Nb5Au (space group Cmmm) / DFT-r2SCAN / electronic density of states near the Fermi level (within about 0.2 eV) 0.859 states/eV per atom
ordered Ta0.75Nb0.25P (space group Imm2) / r2SCAN+SOC / electronic density of states near the Fermi level (within about 0.2 eV) 0.147 states/eV per atom
Sc4C2F3 (space group P-3m1), 2D sheet, 1 layer thick / BEEF-vdW / electronic density of states near the Fermi level (within about 0.2 eV) 0.322 states/eV per atom
AuAl (space group I4/mcm), (100) surface plane, t_film = 13.1 Å / r2SCAN+SOC / electronic density of states near the Fermi level (within about 0.2 eV) 0.266 states/eV per atom
ScV2Ga4 (space group I4/mmm), (101) surface, 4.0 Å film / DFT-PBEsol / electronic density of states near the Fermi level (within about 0.2 eV) 0.968 states/eV per atom
HfPd4In3 (space group I4/mmm) / DFT (LDA) / electronic density of states near the Fermi level (within about 0.2 eV) 0.265 states/eV per atom
Mg3Ga2Al, (010) thin film, t_film ≈ 7 Å, surface ∥ parent {001}_tet, In replacing the outermost Mg / DFT-HSE06 (remark: doubtful) / electronic density of states near the Fermi level (within about 0.2 eV) 0.361 states/eV per atom
hcp Sn (space group P63/mmc), (10-11) surface, 10.2 Å film / DFT-HSE06 / electronic density of states near the Fermi level (within about 0.2 eV) 0.521 states/eV per atom
YPtZnAl2 (space group I4mm) / DFT-r2SCAN / electronic density of states near the Fermi level (within about 0.2 eV) 0.460 states/eV per atom
SrCa2Al, (110) film, about 8 Å thick (on the ordered crystal's own axes), with Sc for the outermost Ca / AM05 / electronic density of states near the Fermi level (within about 0.2 eV) 1.419 states/eV per atom
TiAu3Zn2 (space group P4/mmm), (110) surface plane, t_film = 4.3 Å / DFT-PBEsol / electronic density of states near the Fermi level (within about 0.2 eV) 0.642 states/eV per atom / spin polarization around the Fermi energy 14.21 % / largest atomic spin magnetic moment 1.039 Bohr magnetons
Au6Ag5Sn, (010) thin film, ~9 Å slab cut parallel to the {11-20} planes of the hexagonal parent structure / rMS-RPBEl / electronic density of states near the Fermi level (within about 0.2 eV) 0.316 states/eV per atom
Zr2CoGe2 (space group C2/m), (010) surface, 7.9 Å film / DFT-r2SCAN / electronic density of states near the Fermi level (within about 0.2 eV) 0.804 states/eV per atom
Ti5VIr6 (space group Immm), (001) surface plane, t_film = 6.1 Å / DFT-PBEsol / electronic density of states near the Fermi level (within about 0.2 eV) 1.142 states/eV per atom
TaVW4 (space group P4/mmm), (110) surface plane, t_film = 8.9 Å / DFT-r2SCAN / electronic density of states near the Fermi level (within about 0.2 eV) 0.670 states/eV per atom
Ti2NbRh3 (space group P4/mmm) / DFT-HSE06 / electronic density of states near the Fermi level (within about 0.2 eV) 0.757 states/eV per atom
Ta3Te4 (space group P63/m), (0001) surface plane, t_film = 8.9 Å / DFT-r2SCAN / electronic density of states near the Fermi level (within about 0.2 eV) 0.532 states/eV per atom
ScTi2PtN (space group I4/mcm), (100) surface, 8.5 Å film / r2SCAN+SOC / electronic density of states near the Fermi level (within about 0.2 eV) 0.560 states/eV per atom
ZrIr6Al5 (space group Cmmm), (010) surface plane, t_film = 6.3 Å / SCAN+rVV10 / electronic density of states near the Fermi level (within about 0.2 eV) 0.752 states/eV per atom
Ag5Al (space group Cmmm), (010) surface, 12.1 Å film / r2SCAN+D4 (remark: doubtful) / electronic density of states near the Fermi level (within about 0.2 eV) 0.274 states/eV per atom
Sc2GeTe (space group R3m), (11-20) surface plane, t_film = 5.9 Å / DFT-PBEsol / electronic density of states near the Fermi level (within about 0.2 eV) 0.736 states/eV per atom
HfAgZn (space group P-6m2), (11-20) surface plane, t_film = 6.8 Å / DFT-PBEsol / electronic density of states near the Fermi level (within about 0.2 eV) 1.002 states/eV per atom
IrNi3B2, (100) thin film, around 11 Å thick, {111} surface in the parent cubic setting / DFT (LDA) / electronic density of states near the Fermi level (within about 0.2 eV) 0.549 states/eV per atom
BaCuGa2 (space group Cmcm), (001) surface plane, t_film = 3.5 Å / r2SCAN+D3(BJ)-ATM / electronic density of states near the Fermi level (within about 0.2 eV) 0.882 states/eV per atom